With r2SCAN+rVV10//rev-vdW-DF2, we obtain for the reaction Mo(C6H6)2* → Mo(cyclo[CCHCHCHCHCH])(C6H6)* + H* on Mo(110) precovered with 11.4 O per nm² (in-plane cell area 1.75 nm²) (remark: the same calculation in rev-vdW-DF2 missed its lab check on clean surfaces' barriers; the layer has a lower arrangement that the search missed; the barrier may be too high, as the path starts above the reactants' lowest state; the layer rearranges into a higher form than its reference, and a lower one may exist; it binds differently on the clean surface; the clean surface's cell may differ in width) an E_TS(covered) − E_TS(clean), both relative to the gas phase of 0.67 eV.
Calculations on the reaction RuCp2* → Ru(Cp)* + (Cp)* on Ru(0001) precovered with 10.1 H per nm² (in-plane cell area 1.59 nm²) with RPBE//rev-vdW-DF2 (remark: the search may have missed a lower arrangement of the layer; DFT didn't follow the whole path; the clean surface's value is doubtful) yield an E_TS(covered) − E_TS(clean), both relative to the gas phase of 0.58 eV.
With optB88-vdW//rev-vdW-DF2, we obtain for the reaction Rh(acac)(CO)2* + O* → Rh(CH3C(O)CHC(CH2)O)(CO)2* + OH* on Rh(111) precovered with 7.6 O per nm² (1.57 nm² cell, acac: acetylacetonate) (remark: the same calculation in rev-vdW-DF2 missed its lab check on clean surfaces' barriers; the layer rearranges into a higher form than its reference, and a lower one may exist; the search may have missed a lower arrangement of the layer; the clean surface's cell may differ in width) an E_TS(covered) − E_TS(clean), both relative to the gas phase of 2.63 eV.